First-principles data

| Formula | Space group | Case | Theory | Remark | Result |
|---|---|---|---|---|---|
| TiAs | P6_3/mmc | interstitial O atom (O_i) | LAK | in a cell of 24 atoms | single-atom oxygen binding energy in the host 1.29 eV; volume occupied by a single inserted O atom 13.5 Å3 |
| Pt4Si3As(10-1) slab | P2_1 | - | DFT (PBEsol) | - | γ_surf 0.8 J/m^2 |
| Ra(NO3)2(221) slab | Pa-3 | - | r²SCAN+rVV10 | - | γ_surf 0.4 J/m^2 |
| orthorhombic SiS2 | Ibam | (010) surface | DFT (r2SCAN) | - | γ_surf 0.0 J/m^2 |
| LiSr4BiTe3 | Pbcm | gap: HSE06, wavelength: 589, thickness: 500 | r²SCAN with independent particles and HSE06's gap | - | polarization-dependent absorption edge shift 0.10 eV; absorption coefficient at 589 nm 0.25 per μm; maximum theoretical power conversion efficiency (PCE) of a solar absorber layer 500 nm thick 15.3 %; high-frequency dielectric constant ε∞ in the independent-particle approximation 6.37 |
| Fe6GaSb3 | P4/mmm | - | DFT (r2SCAN) | - | bulk modulus B0 84 GPa |
| W2ReFeB3(130) slab | Cmcm | - | DFT (r2SCAN) | - | vacuum work function 5.0 eV |
| GdHf7O15F | P1 | - | hybrid DFT (HSE06) | - | computed band gap 5.8 eV |
| Hf2TiVTe2 | P4mm | - | r²SCAN+D4 | the magnetic order is undecided | magnetic moment per atom 0.3 μB/atom |
| Ga2ZrTe4 | R3m | - | hybrid DFT (HSE06) | - | computed band gap 0.0 eV |
| HgZn2SiS5 | P1 | - | hybrid DFT (HSE06) | - | computed band gap 3.1 eV |
| LiAcMo6Se6S2 | P1 | - | DFT (r2SCAN) | - | high-frequency dielectric constant ε∞ (r2SCAN) 12.10 |